Computed values

PBEsol run on monoclinic SrGaF5 (#15) finished: electron effective mass m* = 0.60 m0
HSE06+D3 run on rhombohedral YZnPS (#166), 2D form, 1 ML finished: electron effective mass m* = 0.28 m0
PBEsol run on monoclinic Ir2BiAsS2 (#4) (remark: doubtful) finished: electron effective mass m* = 0.57 m0
r2SCAN+rVV10 run on monoclinic ScBiSb2Se6 (#8), 2D form, 2 monolayers finished: electron effective mass m* = 0.22 m0
PBEsol+U run on orthorhombic CuMoO4 (#63) (remark: doubtful) finished: electron effective mass m* = 4.29 m0
PBEsol run on tetragonal Na4CdHgSn2Se8 (#111) finished: electron effective mass m* = 0.18 m0
rSCAN run on orthorhombic K2HfH2F4 (#38) finished: electron effective mass m* = 0.95 m0
r2SCAN+SOC run on monoclinic Ga4AlP3Sb2 (#8) finished: electron effective mass m* = 0.24 m0
r2SCAN+D3(BJ) run on ZrTeSe4 (C2/m), sheet, 1 layer finished: electron effective mass m* = 0.19 m0
PBEsol run on triclinic MgCd2HgSeTe3 (#1) (remark: doubtful: it relaxed to a cell whose proportions differ from the given one's by over 8%) finished: electron effective mass m* = 0.05 m0
r2SCAN run on tetragonal Cs3TlCd2Ti2O8 (#81) finished: electron effective mass m* = 0.72 m0
PBEsol run on monoclinic Zn3HgV4O14 (#5) finished: electron effective mass m* = 2.39 m0
r2SCAN+D3(BJ)+SOC run on trigonal LaH2I (#164), 2D form, 2 monolayers finished: electron effective mass m* = 1.19 m0
PBEsol run on tetragonal ZrGeO4 (#141) finished: electron effective mass m* = 0.57 m0
PBEsol run on monoclinic CsKLaBiSe4 (#10) (remark: doubtful) finished: electron effective mass m* = 0.29 m0
GLLB-SC run on tetragonal Cd2ZnSeTe2 (#119) finished: electron effective mass m* = 0.09 m0
r2SCAN+D4+SOC run on orthorhombic In3P2As (#31) finished: electron effective mass m* = 0.05 m0
LDA run on MgSnZn2O4 (Cm) finished: electron effective mass m* = 0.61 m0
MS2 run on tetragonal K2Cu2SiC3 (#107) finished: electron effective mass m* = 0.47 m0
WC run on trigonal CdZn2S2Te (#156) finished: electron effective mass m* = 0.10 m0
rVV10 run on triclinic MgGeF4 (#1), 2D form, 2 monolayers finished: electron effective mass m* = 1.64 m0
LDA run on Sc4MoWO12 (Amm2) finished: electron effective mass m* = 2.20 m0
PBEsol run on monoclinic Sn2GeSiO8 (#5) finished: electron effective mass m* = 0.46 m0
HSE06 run on CsLiSeO4 (F-43m) finished: electron effective mass m* = 0.57 m0